We ran DFT (r2SCAN) on a ($\bar{1}$11) slab of monoclinic zirconia (P2$_{1}$/c) and found that its ionization energy is 6.83 eV.